Calculated properties

With PBE, we obtain for hexagonal Fe3 Li2 O8 Te1 (space group P6<sub>3</sub>mc, #186) (biaxial ε<sub>∥</sub> = +2.25%, (0001) plane) a length of lattice vector a of 6.089 angstrom, a unit cell dimension c of 9.736 angstrom, a theoretical density of 4.642 g/cc, an average nearest-neighbour interatomic distance of 1.976 angstrom, a minimum first-shell distance around Fe of 1.983 angstrom and a d<sub>max</sub> from Fe to its first coordination shell of 2.154 angstrom.

With PBEsol, we obtain for orthorhombic Ge1 Pd2 Si1 (space group Pmc2<sub>1</sub>, #26) (-2% uniaxial strain parallel to [001]) a length of lattice vector a of 3.558 angstrom, a lattice parameter b of 6.161 angstrom, a unit cell dimension c of 5.508 angstrom, a theoretical density of 8.626 g/cc, an average nearest-neighbour interatomic distance of 2.441 angstrom and a minimum first-shell distance around Pd of 2.406 angstrom.

Calculations on rhombohedral Ga1 In1 O3 (space group R32, #155) (biaxial ε<sub>∥</sub> = +1%, (0001) plane) with PBEsol yield a length of lattice vector a of 5.337 angstrom, a unit cell dimension c of 13.79 angstrom, a theoretical density of 6.814 g/cc, an average nearest-neighbour interatomic distance of 2.040 angstrom, a minimum first-shell distance around In of 2.101 angstrom and a d<sub>max</sub> from In to its first coordination shell of 2.287 angstrom.

Experimentally, Bi (native bismuth, R-3m) has a density of 9.8 g/cm³. Calculations on simple cubic Bi (space group Pm-3m, #221) with PBE yield a length of lattice vector a of 3.274 angstrom, a theoretical density of 9.887 g/cc, an average nearest-neighbour interatomic distance of 3.274 angstrom, a minimum first-shell distance around Bi of 3.274 angstrom and a d<sub>max</sub> from Bi to its first coordination shell of 3.274 angstrom.

Calculations on rhombohedral Al3 In2 N1 P4 (space group R3m, #160) with PBEsol yield a length of lattice vector a of 3.838 angstrom, a unit cell dimension c of 47.48 angstrom, a theoretical density of 3.689 g/cc, an average nearest-neighbour interatomic distance of 2.280 angstrom, a minimum first-shell distance around Al of 1.883 angstrom and a d<sub>max</sub> from Al to its first coordination shell of 2.361 angstrom.

With PBE, we obtain for MgZn3O4 (space group Cm) (+1% uniaxial strain along [001]) a length of lattice vector a of 11.96 angstrom, a lattice parameter b of 3.280 angstrom, a unit cell dimension c of 5.736 angstrom, a theoretical density of 4.786 g/cc, an average nearest-neighbour interatomic distance of 1.995 angstrom and a minimum first-shell distance around Mg of 1.982 angstrom.

Measurements on LiZnAs (F-43m) find a = 5.924 Å (fluorite) and a density of 4.58 g/cm³ (zincblende). Calculations on half-Heusler LiZnAs (space group F-43m, #216) with LDA yield a length of lattice vector a of 5.810 angstrom, a theoretical density of 4.986 g/cc and an average nearest-neighbour interatomic distance of 2.516 angstrom.

With PBEsol, we obtain for tetragonal In2 N5 Sc3 (space group I4/mmm, #139) (biaxial ε<sub>∥</sub> = +1.5%, (110) plane) a length of lattice vector a of 3.221 angstrom, a unit cell dimension c of 23.14 angstrom, a theoretical density of 6.013 g/cc, an average nearest-neighbour interatomic distance of 2.237 angstrom, a minimum first-shell distance around N of 2.209 angstrom and a d<sub>max</sub> from N to its first coordination shell of 2.398 angstrom.

Calculations on monoclinic Al1 As1 In1 Sb1 (space group Pm, #6) (+2.25% uniaxial strain parallel to [100]) with r2SCAN yield a length of lattice vector a of 7.679 angstrom, a lattice parameter b of 4.298 angstrom, a unit cell dimension c of 7.536 angstrom, a theoretical density of 4.826 g/cc, an average nearest-neighbour interatomic distance of 2.587 angstrom and a minimum first-shell distance around As of 2.476 angstrom.

In the lab, Cu1 S4 V2 (spinel, Fd-3m) at ambient pressure shows a = 9.824 Å and a density of 4.12 g/cm³ (X-ray density). Calculations on cubic Cu1 S4 V2 (space group Fd-3m, #227) (external pressure of 4.5 GPa) with PBEsol yield a length of lattice vector a of 9.530 angstrom, a theoretical density of 4.508 g/cc, an average nearest-neighbour interatomic distance of 2.197 angstrom, a minimum first-shell distance around V of 2.339 angstrom, a d<sub>max</sub> from V to its first coordination shell of 2.339 angstrom and a ΔV/V<sub>0</sub> of -6.275 %.

With PBEsol, we obtain for orthorhombic Nb1 O4 W1 (space group Cmmm, #65) (biaxial ε<sub>∥</sub> = +4.5%, (001) plane) a length of lattice vector a of 7.291 angstrom, a lattice parameter b of 7.354 angstrom, a unit cell dimension c of 2.691 angstrom, a theoretical density of 7.841 g/cc, an average nearest-neighbour interatomic distance of 2.045 angstrom and a minimum first-shell distance around O of 2.020 angstrom.

With r2SCAN, we obtain for hexagonal Ge1 Pb1 (space group P6<sub>3</sub>mc, #186) (biaxial ε<sub>∥</sub> = -0.75%, (11-20) plane) a length of lattice vector a of 4.449 angstrom, a unit cell dimension c of 7.299 angstrom, a theoretical density of 7.380 g/cc, an average nearest-neighbour interatomic distance of 2.728 angstrom, a minimum first-shell distance around Pb of 2.728 angstrom and a d<sub>max</sub> from Pb to its first coordination shell of 2.743 angstrom.

With rev-vdW-DF2, we obtain for tetragonal Ba1 F4 Ge1 (space group P4/nmm, #129) a length of lattice vector a of 4.299 angstrom, a unit cell dimension c of 10.40 angstrom, a theoretical density of 4.942 g/cc and an average nearest-neighbour interatomic distance of 2.248 angstrom.

Calculations on orthorhombic O2 Pb1 Sn1 (space group Pma2, #28) (biaxial ε<sub>∥</sub> = +2%, (001) plane) with rev-vdW-DF2 yield a length of lattice vector a of 4.706 angstrom, a lattice parameter b of 5.675 angstrom, a unit cell dimension c of 5.807 angstrom, a theoretical density of 7.665 g/cc, an average nearest-neighbour interatomic distance of 2.165 angstrom and a minimum first-shell distance around Sn of 2.111 angstrom.

Calculations on orthorhombic Au6 Ge1 Sn1 (space group Pmm2, #25) (biaxial ε<sub>∥</sub> = -1.6%, (001) plane) with PBEsol yield a length of lattice vector a of 4.764 angstrom, a lattice parameter b of 5.810 angstrom, a unit cell dimension c of 5.121 angstrom, a theoretical density of 16.09 g/cc, an average nearest-neighbour interatomic distance of 2.883 angstrom and a minimum first-shell distance around Sn of 2.905 angstrom.

Calculations on trigonal Mo1 Re1 S3 Se1 (space group P3m1, #156) (biaxial ε<sub>∥</sub> = -1.5%, (0001) plane) with PBE+D3(BJ) yield a length of lattice vector a of 3.088 angstrom, a unit cell dimension c of 12.50 angstrom, a theoretical density of 7.355 g/cc, an average nearest-neighbour interatomic distance of 2.414 angstrom, a minimum first-shell distance around S of 2.361 angstrom and a d<sub>max</sub> from S to its first coordination shell of 2.389 angstrom.